SD-Li₂PO₂N by r2SCAN -> hydrostatic piezoelectric coefficient d_h 0.4 pC/N, minimum principal strain per unit electric field along the polar axis -3.2 pC/N, maximum shear piezoelectric coefficient 6.6 pC/N, k²_max (thickness-shear mode) 5.0 %
Ti₂Rh (I4/mmm) by r2SCAN -> mass density 7.23 g cm⁻³, formation energy with respect to competing phases -47 meV per atom, cohesive energy 5.60 eV per atom, N(E_F) 0.40 per eV per atom; vs experiment: Ti2Rh (phase not stated): density 6.76 g/cm³